DFT results

crystal & space group & system & theory & remark & result \\
\hline
InGaZnO$_{4}$ (amorphous) & - & reaction Ga-O + NH3 → Ga-NH2 + H-O of one molecule with one Ga-O bond, one scissile bond (2 Å, chosen for a low TS), attacked Ga center bound to 5 O, leaving-group O to 2 Ga and 2 In at 93°, 100° and 121° to the scissile bond & transition-state theory on r²SCAN+rVV10 & not checked against measurements; a learned potential made the glass; other bonds change too; may be several orders of magnitude too high; the search is unsure in glasses with a metal; includes the molecule's move from another atom, where it may react more easily; rough, as the saddle's unstable mode wasn't resolved; the attacked bond doesn't fully break; no tunnelling or back reaction & log10 of the rate constant in s⁻¹ (once the molecule is beside the bond, 25 °C) -5.3 \\
GeH4 adsorbed on bare rutile TiO2(110) & - & coverage 0.87 per nm², reacted: split into GeH3 (on O) and H (on O), 1 Ge-H bond opened & rev-vdW-DF2//r²SCAN+rVV10 & not checked against measurements; electrons probably enter the slab's conduction band, so it's sensitive to the cell and method; depends on the slab's thickness; other products may be lower & reactive adsorption energy from the gas (negative if exothermic) -0.74 eV \\
reaction SiCl* → Cl* + Si* on Si-terminated NbSi2(10-12) precovered with 3.9 N per nm² & - & slab cell with a surface area of 1.53 nm² & harmonic transition-state theory on optB88-vdW//rev-vdW-DF2 & the same calculation in rev-vdW-DF2 missed its lab check on clean surfaces' barriers; the surface itself rearranges; the layer rearranges into a lower form than its reference; the layer has a lower arrangement that the search missed; the search may have missed a lower arrangement of the layer & log10 of the backward rate constant in s⁻¹ (300 °C, per site at unit coverages) 9.3 \\
a-InZnO (In:Zn = 2:1) & - & H atom (of a hydroxyl; nearest O at 0.972 and 2.11 Å; its O has Zn at 1.90 Å (which has 4 O), Zn at 2.18 Å (5 O), Zn at 2.30 Å (5 O)) at interstitial H (charge -1; as a hydroxyl; nearest metals Zn at 2.4 Å, Zn at 2.7 Å, Zn at 2.7 Å, In at 2.8 Å and In at 2.9 Å) & r2SCAN meta-GGA & such values missed their lab check, which had only other elements; a learned potential made the glass; it may ionize in a larger cell; metals trap two of the electrons, and in HSE06 such forms are almost never as stable as charge +1; includes a lasting rearrangement of the glass & quadrupole coupling C_Q of ²H 0.276 MHz; field-gradient asymmetry η 0.03 \\
2H-WSe2 & P63/mmc & Cl on Se's site next to N on Se's site, 2H polytype, at the measured lattice, charge 0, C3v symmetry, local vibrational mode: the highest of 3, 2-fold degenerate & r2SCAN meta-GGA & - & isotope shift of the harmonic wavenumber (¹⁵N in place of ¹⁴N at the defect's N) -20.0 cm-1 \\
alpha-germanium monoselenide & Pnma & Nb-on-Ge substitution (NbGe) & r²SCAN+rVV10 with HSE06 band edges & less sure for a partly filled d or f shell; a charge may not be stable & transition level above valence band (+2/+1) 0.11 eV; transition level below conduction band (+2/+1) 1.25 eV; transition level above valence band (0/-1) 1.12 eV; transition level below conduction band (0/-1) 0.24 eV; transition level above valence band (-1/-2) 1.34 eV; transition level below conduction band (-1/-2) 0.02 eV \\
NiSi & Pnma & free-standing 1.11 nm thick (001) film, 16 atomic layers, both faces Si-terminated and cut 0.59 Å above the next Ni layer, with 5.9 H atoms/nm² adsorbed in an ordered layer on the top face & r2SCAN meta-GGA & - & density of states at the Fermi level (per atom of the conductor) 0.352 states/(eV atom) \\
HCl/hexagonal La$_{2}$O$_{3}$(0001) at 3.3 HCl nm⁻², from the clean surface & - & 1.20 nm² slab cell & rev-vdW-DF2//r²SCAN+rVV10 & a rebuilt layer, which a real surface needn't reach & shift of the vacuum level from the unmodified surface (against the potential deep in the slab) 0.68 eV \\
reaction Hf(CH3O)(MeCp)2(CH3)(NH)* → Hf(CH3O)(MeCp)2(NH)* + CH3* on Hf/N-terminated HfN(100) & - & - & rev-vdW-DF2 & this method puts whole depositions too far uphill & reaction energy (each species adsorbed separately) -0.98 eV \\
an As vacancy with added 2 H near the interface of Al2O3 on Ga-terminated GaAs(001) & - & 1.7 Å into the GaAs from interface 1, the upper cation-terminated (001) face of GaAs against Al2O3 & r2SCAN meta-GGA & one site in one model; one charge is only metastable; includes a wider rearrangement of the stack; the same calculation in HSE06 missed its lab check & transition level above valence band of GaAs (-1/-2) 1.77 eV; transition level above valence band of GaAs (-1/-3) 1.47 eV \\
R3m-structured InGaZnO$_{4}$ with 4.9×10²⁰ Ti atoms per cubic centimeter in place of 4% of its Zn atoms & - & crystalline, separate Ga and Zn layers, periodic dopants (q = 0), undoped r2SCAN cell, w/o SOC & r2SCAN meta-GGA & the same calculation in HSE06 missed its lab check & optical effective mass along c (undoped host with as many electrons in rigid bands) 0.424 m_e; optical effective mass perpendicular to c (undoped host with as many electrons in rigid bands) 0.411 m_e \\
hafnium zirconate & Pc & Zn-on-Hf substitution (ZnHf), net spin moment: 0 μB for charge 0, 1 μB for charge -1 & DD-r²SCAN & a lower electronic state was found; one charge is never the lowest (negative U); one vibration describes it poorly; such values missed their lab check & Huang Rhys factor (charge 0, from the geometry of charge -1) 40; effective phonon energy (charge 0, along the 0/-1 configuration coordinate) 71 meV; Huang Rhys factor (charge -1, from the geometry of charge 0) 120; effective phonon energy (charge -1, along the 0/-1 configuration coordinate) 33 meV \\
reaction Ni(dmap)2* → Ni(CH3N(CH3)CH2C(CH3)O)(dmap)* + H* on Al/Ni-terminated NiAl(110) precovered with 1.8 CH3CH(CH2)CH3 per nm² & - & 1.64 nm² cell, dmap: 1-dimethylamino-2-propoxide & RPBE//rev-vdW-DF2 & the barrier may be far too high, as the path may not begin at the reactant's lowest pose; any barrier to entering the layer is left out & energy of the transition state relative to the gas-phase reactant 1.72 eV \\
Ir(cod)(Cp)* → Ir(cyclo-CCH$_{2}$CH$_{2}$CHCHCH$_{2}$CH$_{2}$CH)(Cp)* + H* step on Ir(100) & - & cod: 1,5-cyclooctadiene & harmonic transition-state theory on RPBE//rev-vdW-DF2 & an adsorbate's ring lies on the surface, and has nearly left its metal & log10 of the backward rate constant in s⁻¹ (300 °C, per site at unit coverages) -11.4 \\
cod adsorbed on Rh(100) & - & cod: 1,5-cyclooctadiene & optB88-vdW//rev-vdW-DF2 & the same calculation in rev-vdW-DF2 missed its lab check & adsorption energy (negative if bound) -2.28 eV; formation energy (against CH4(g) and H2(g)) 5.84 eV \\
gallium(III) arsenide & F-43m & Si replacing As at the Ga-core Frank partial of vacancy type, partial with b = 1/3⟨111⟩ bounding a (111) stacking fault, ξ ∥ ⟨110⟩, lowest-energy core of those found, 1 defect per 16.0 Å of line length & dielectric-dependent r²SCAN hybrid on r²SCAN geometries & the same calculation in r2SCAN missed its lab check in Si; includes the potential of a charged line, which depends on the cell & binding energy to the dislocation (positive if they attract, charge -1) 0.26 eV \\
gas-phase dissociative electron attachment e⁻ + CoH(cod) → CoH⁻ + cod & - & cod: 1,5-cyclooctadiene & r²SCAN-D4//ωB97X-D3(BJ) & not checked against measurements; a ground state's spin is unsure & thermochemical threshold energy at 0 K 1.31 eV \\
a-Al$_{2}$O$_{3}$ with 7.2 F atoms/nm² & - & etch step *AlF + *O + HF(g) + H2O(g) → *AlF-F + *O-H + H2O(g) (HF splitting its H-F bond over AlF and O, with H2O as the proton's relay), site of one Al bound at the start to F at 1.78 Å plus O at 1.80, 1.88, 1.88 and 1.88 Å, in a 1.11 nm² cell & HSE06-D3(BJ)//r²SCAN+rVV10 & one patch of a glass that a learned potential made; one site of one small amorphous model; the surface is metastable, as it has a lower form & theoretical gap of the thin slab with its surface states (before the step) 5.53 eV; highest occupied level of the slab (before the step, relative to vacuum) -9.28 eV; lowest unoccupied level of the slab (before the step, relative to vacuum) -3.74 eV \\
a-InZnO (In:Zn = 1:3) & - & O atom (bonded to 3 In and 1 Zn; 2.88 Å from the defect) at an O vacancy holding one H (charge -1; as H on metal; the missing O was bonded to 2 In and 2 Zn; nearest metals Zn at 1.9 Å, In at 1.9 Å, Zn at 2.1 Å, In at 2.4 Å and Zn at 2.7 Å) & LAK on r²SCAN geometries & such values missed their lab check; a learned potential made the glass; it may ionize in a larger cell; metals trap two of the electrons, and in HSE06 such forms are almost never as stable as charge +1; the sign means little, as η is near 1 & quadrupole coupling C_Q of ¹⁷O 2.88 MHz \\
hydrogenated a-Si containing 10 atomic percent hydrogen (represented by H$_{12}$Si$_{108}$) & - & reaction Si-H + H2S → Si-SH + H2 of one molecule with one Si-H bond, at a single 1.5 Å bond chosen to give a low transition state, with the attacked Si bonded to 1 H and 3 Si and the departing H bonded to 1 Si & rev-vdW-DF2 on r²SCAN+rVV10 geometries & not checked against measurements; a learned potential made the glass; other bonds change too; some cells of the glass have a lower form & energy of the molecule beside the bond before it reacts (relative to the free gas and the empty glass) -0.38 eV \\
c-boron nitride & - & Zn incorporated on the B sublattice, charge 0, spin 1/2, about C3v symmetry, nucleus: N with 3 B at 1.53 Å and 1 Zn at 1.86 Å, with the most spin & r²SCAN on HSE06 geometries & - & quadrupole coupling eQVzz/h of ¹⁴N 1.04 MHz; net spin on the atom (in its Voronoi cell) 0.306 electrons \\
m-hafnium dioxide & - & C–Sr complex (CO–SrHf), charge +2, on the O site with 3 Hf at 2.04 to 2.14 Å, atom: C with 2 O at 1.30 to 1.35 Å and 2 Hf at 2.38 to 2.58 Å, part of the defect & r²SCAN ΔSCF & such values missed their lab check; less sure, as charge may have moved towards the hole & core-level C 1s binding-energy shift (relative to interstitial C at charge +4) -3.60 eV; final-state (screening) part of the C 1s shift (relative to interstitial C at charge +4) -0.45 eV \\
H/Ge(001)-(2×1), H-covered everywhere but the reaction site & - & reaction Br* + H* → HBr(g) (recombinative desorption) at neighbouring atoms of two dimers in one row (Ge-Br and Sn-H), in-plane supercell area 2.56 nm² & RPBE//r²SCAN+rVV10 & r2SCAN+rVV10 missed its lab check on barriers; the saddle may be that of another motion & activation barrier 1.40 eV; reverse barrier (from the adsorbed products) 0.00 eV; overall barrier (largest rise from any state to a later one, desorption included) 1.40 eV \\
second intermediate on the aqueous pathway in which H$_{2}$O$_{2}$ keeps its O-O bond while breaking the Mo-O bond of the MoO$_{2}$(OH)-OMoO$_{2}$OH cluster representing MoO$_{3}$ & - & 3 further explicit waters, etchant at 1 mol/L, a path on which the metal first binds the new group; at this point: with the bond whole and a new group other than water on the metal & ωB97M-V/SMD//B3LYP-D4 & - & Mo-O Wiberg bond order (bond to the leaving group) 0.65; intrinsic atomic orbital charge on the central Mo 1.90 e; intrinsic atomic orbital charge on the leaving O -0.81 e \\